Simulation summary

We ran r²SCAN+rVV10 on the etch step (*CH2)2(*O)SiF + HF(g) + NH3(g) → (*CH2)(*O)SiF2 + *CH3 + NH3(g) (HF breaking the Si-C back bond, with NH3 as the proton's relay; CH2 in place of two of the site's O neighbours) on α-cristobalite SiO2(101) with 4.9 single silanols per nm² (1.63 nm² cell) (remark: this method missed its lab check on barriers; a higher saddle may lie on the way; the saddle covers only a later part of the step; the saddle covers only part of the step) and found that its reverse barrier (from the adsorbed products) is 1.55 eV.

When the ligand transfer O* + CCl4 → O-CCl3* + Cl*, which hands Cl to a top Al atom (originally bonded to 3 O) on pristine α-Al₂O₃(0001) (surface unit cell of 1.37 nm²) is calculated with RPBE//r²SCAN+rVV10 (remark: not checked against measurements; other bonds change too; the saddle may be that of another motion), the reverse barrier is 3.29 eV.

When the ligand transfer O* + SiF4 → O-SiF3* + F*, which hands F to a top Zn atom (originally bonded to 3 O) on unmodified (10-10) surface of B4-type (wurtzite) ZnO (surface unit cell of 1.34 nm²) is calculated with rev-vdW-DF2//r²SCAN+rVV10 (remark: not checked against measurements; a higher saddle may lie on the way; the saddle covers only a later part of the step; the saddle covers only part of the step), the reverse barrier is 0.03 eV.

When the etch step *NbF4 + *F → NbF5(g) (the Nb is an adatom, and takes F from the terrace) on Nb(110) with 0.8 F per nm² on its terrace (1.23 nm² cell) is calculated with r²SCAN+rVV10 (remark: not checked against measurements; a higher saddle may lie on the way; the product is barely a minimum), the reverse barrier (from the adsorbed products) is 0.01 eV.

When a Si₂O≡Si• centre near the interface of SiO₂ on Si₀.₇₅Ge₀.₂₅(001) pseudomorphically strained to Si (0.7 Å into the Si0.75Ge0.25 from interface 2, total charge 0, reaction: Si• + H2O → Si-OH + H) is calculated with RPBE (remark: one path at one site in one model; the bonds that change differ from those named; the released atom ends up bonded, not free; only one step of a longer route, starting from an intermediate; not checked against measurements), the reverse barrier is 0.90 eV.

We ran HSE06-D3(BJ)//r²SCAN+rVV10 on the reaction PH3(g) + Cl* → PH2* + HCl(g) (exchange with a surface group; the two bonds swap partners) at a surface Ge atom on Cl-covered Ge(111) (1.25 nm² cell) (remark: not checked against measurements; a higher saddle may lie on the way; the saddle covers only a later part of the step; the saddle covers only part of the step) and found that its reverse barrier (from the adsorbed products) is 1.35 eV.

When a normal Si-O bond in the near-interface region of the SiO₂/Si(001) stack (0.7 Å into the amorphous SiO2 from interface 1, total charge 0, reaction: among the atoms of Si-O + HF, a step that breaks F-H and forms Si-F and O-H) is calculated with r²SCAN+rVV10 (remark: one path at one site in one model; a more direct path may be much lower; not checked against measurements), the reverse barrier is 0.40 eV.

When an unsaturated As bond with As, Ga and In back-bonds, one each, near the interface of Al₂O₃ on As-terminated In₀.₅Ga₀.₅As(001) (1.3 Å into the In0.5Ga0.5As from interface 1, the upper As-terminated (001) face of In0.5Ga0.5As against Al2O3, total charge 0, reaction: As-H → bare As + H on a nearby anion) is calculated with DFT-r2SCAN (remark: one path at one site in one model; the products have a lower arrangement; not checked against measurements), the reverse barrier is 0.23 eV and the reaction energy (final less initial state) is 1.56 eV.

When the etch step (*N)2Si(OH)2 + H2O(g) → (*N)Si(OH)3 + *NH (H2O breaking the Si-N back bond; once the site has reacted with 1 H2O; the site also has a dative bond to *NH2) on β-Si3N4(0001) with 6.0 OH and 6.0 NH per nm² (1.50 nm² cell) is calculated with HSE06-D3(BJ)//r²SCAN+rVV10 with a ωB97M-V cluster correction (remark: r2SCAN+rVV10 missed its lab check on barriers; a higher saddle may lie on the way; includes the relief of any strain from the step before; other bonds change too; the surface is metastable, as it has a lower form), the reverse barrier is 2.17 eV.

We ran RPBE on a missing oxygen atom near the interface of o-HfO₂(100) on a-SiO₂ (1.9 Å into the amorphous SiO2 from interface 1, total charge 0, reaction: Si-Si + H2 → Si-H + H-Si) (remark: one path at one site in one model; may include a change elsewhere in the stack; the products have a lower arrangement; not checked against measurements) and found that its reverse barrier is 1.78 eV and its reaction energy (final less initial state) is 0.72 eV.

We ran HISS on a V_O defect in the vicinity of the polar-face 4H-SiC/nitrided SiO₂ interface (0.4 Å into the amorphous SiO2 from interface 1, the Si face, (0001), of 4H-SiC against nitrided SiO2, total charge 0, reaction: Si-Si + NH3 → Si-NH2 + H-Si) (remark: one path at one site in one model; an end point may not be fully relaxed; may include a change elsewhere in the stack; more than one step, with one saddle converged; not checked against measurements) and found that its reverse barrier is 1.48 eV.

We ran rev-vdW-DF2//r²SCAN+rVV10 on the reaction SiH2Cl* → SiHCl* + H* (decomposition of an adsorbed fragment; the group's H moves to a surface Si atom that is three or more bonds from its site, and its Si atom bonds to a surface Si atom that is two bonds from its site) at the two atoms of one dimer (Si-SiH2Cl and Si-Cl) on otherwise clean Si(001)-2×1, with one Ge atom just under the site (2.36 nm² cell) (remark: r2SCAN+rVV10 missed its lab check on barriers; a bare dimer is flat rather than buckled in some state; a spin crossing wasn't calculated; the reference surface relaxed to a lower form) and found that its reverse barrier is 1.30 eV.

We ran RPBE//r²SCAN+rVV10 on the ligand transfer Cl* + HCOOH → HCOO* + HCl, which hands HCOO to a top Hf atom (originally bonded to 4 O and 3 Cl) on Cl-terminated (-111) surface of monoclinic HfO₂ with 9.2 Cl atoms per nm² (surface unit cell of 1.31 nm²) (remark: r2SCAN+rVV10 missed its lab check on barriers; a far lower form of the product probably exists; a lower path may exist; includes the strain of a crowded layer) and found that its reverse barrier (from the adsorbed products) is 0.65 eV.

We ran HSE06-D3(BJ)//r²SCAN+rVV10 with a CCSD(T) cluster correction on the etch step (*Si)(*SiH)2Si• + SF4(g) → (*Si)(*SiH)2SiF + SF3(g) (the dangling bond taking F from SF4) on H/Si(110) at a coverage of one H on every top-layer Si atom (1.25 nm² supercell) (remark: this method missed its lab check on barriers; its electronic state is in doubt; semilocal DFT tends to lower or remove radicals' barriers) and found that its reverse barrier (from the adsorbed products) is 2.26 eV.

When a Ge dangling bond (backed by three Ge) near the interface of SiO2 on Ge(001) (0.7 Å into the Ge from interface 1, total charge 0, reaction: Ge• + NH3 → Ge-NH2 + H) is calculated with RPBE (remark: one path at one site in one model; the released atom ends up bonded, not free; the bonds that change differ from those named; the end differs between HSE06 and r2SCAN; not checked against measurements), the reverse barrier is 0.99 eV.

When the reaction BH3(g) → BH2* + H* (dissociative adsorption) at the two atoms of one dimer (bare Si and bare Si) on clean Si(001)-2x1, one subsurface P just under the site (surface cell area 2.36 nm²) is calculated with RPBE//r²SCAN+rVV10 (remark: r2SCAN+rVV10 missed its lab check on barriers; a higher saddle may lie on the way; the saddle covers only a later part of the step; the saddle covers only part of the step), the reverse barrier is 0.09 eV.